Calculated properties

VASP (PBE+U) gives As in Al6Ga30N36 a defect level above the VBM of 0.3157 eV, a h⁺ capture barrier of 0.00439 eV, a T_peak (DLTS) of 150 K and an emitted photon energy hν of 3.06 eV.
VASP (PBE+U) gives Ca–O in Al13Ga23N36 a defect level above the VBM of 0.4571 eV, a log10(c_p) of -6.79 cm³/s, a T_peak (DLTS) of 220 K and an emitted photon energy hν of 3.02 eV.
VASP (PBE+U) gives Mg in Al10Ga26N36 a defect level above the VBM of 0.4290 eV, a log10(c_p) of -4.63 cm³/s, an emitted photon energy hν of 2.97 eV and a radiative electron capture rate constant of 0.667 10⁻¹³ cm³/s.
VASP (PBE+U) predicts that Ba–O in Al9Ga27N36 has a defect level above the VBM of 0.9574 eV, a h⁺ capture barrier of 0.156 eV, a log10(c_p) of -8.43 cm³/s and an emitted photon energy hν of 2.36 eV.
HSE06 with charge correction, band edges from PBE+U shifted to HSE06 predicts that Ca in a 400 nm thick Ga21In15N36 layer doped to 3 × 10¹⁶ cm⁻³ has a defect level above the VBM of 0.4775 eV.
VASP (PBE+U) gives sodium complexed with sulfur in Al32In4N36 a defect level above the VBM of 1.560 eV, a log10(c_p) of -9.72 cm³/s, a T_peak (DLTS) of 799 K and a radiative electron capture rate constant of 0.0724 10⁻¹³ cm³/s.
VASP (PBE+U) predicts that magnesium complexed with arsenic in Al8Ga28N36 has a defect level above the VBM of 1.066 eV, a T_peak (DLTS) of 538 K, an emitted photon energy hν of 2.30 eV and a radiative electron capture rate constant of 0.583 10⁻¹³ cm³/s.
VASP (PBE+U) gives a 400 nm Ga14In22N36 layer (doping level 1E17/cm³) containing Ca impurities a defect level above the VBM of 0.4379 eV, a log10 SRH carrier lifetime of -8.84 s and an open-circuit photovoltage of 0.890 V.
HSE06 with charge correction, band edges from PBE+U corrected to HSE06 gives a 900 nm Ga19In17N36 layer (doping level 1E17/cm³) containing Hg impurities a defect level above the VBM of 0.7621 eV.
VASP (HSE06 on PBE+U geometries) gives Ca in a 10 nm thick Ga18In18N36 layer a defect level above the VBM of 0.5262 eV, an electron capture barrier of 0.221 eV, a log10 SRH carrier lifetime of -6.94 s and a log₁₀ η_int at 10 A/cm² of 1.68 %.
VASP (PBE+U) gives Ba in a 30 nm thick Al6Ga14In16N36 layer a defect level above the VBM of 1.093 eV, an electron capture barrier of 0.138 eV and a log10 SRH carrier lifetime of -8.27 s.
VASP (PBE) gives Cd-doped Al15Ga15In6N36 a defect level above the VBM of 0.3789 eV, a log10(c_p) of -6.83 cm³/s, a T_peak (DLTS) of 191 K and an emitted photon energy hν of 2.82 eV.
HSE06 with charge correction, and PBE+U band edges corrected to HSE06 predicts that Ba in Al12Ga24N36 has a defect level above the VBM of 1.457 eV.
VASP (HSE06 on PBE+U geometries) predicts that Be in a 10 nm thick Ga23In13N36 layer has a defect level above the VBM of 0.7425 eV, an electron capture barrier of 0.196 eV, a log10 SRH carrier lifetime of -8.28 s and an IQE (1000 A/cm²) of 33.6 %.
VASP (PBE+U) gives Mg-doped Al10Ga20In6N36 a defect level above the VBM of 0.2136 eV, a log10(c_p) of -5.32 cm³/s, an emitted photon energy hν of 2.31 eV and a radiative electron capture rate constant of 0.505 10⁻¹³ cm³/s.
HSE06 with charge correction, and PBE+U band edges corrected to HSE06 predicts that C-doped Ga32In4N36 has a defect level above the VBM of 0.8661 eV and an emitted photon energy hν of 1.49 eV.